First-principles data

| compound | space group | system | method | remark | energy relative to the P-3m1 order with 33% unlike pairs [meV/atom] |
|---|---|---|---|---|---|
| S<sub>2</sub>Se<sub>4</sub>Sn<sub>3</sub> | P-3m1, trigonal | P-3m1 configuration, 17% heteroatomic pairs | DFT-LDA | doubtful: it includes the strain energy of another functional's geometry | -0.121 |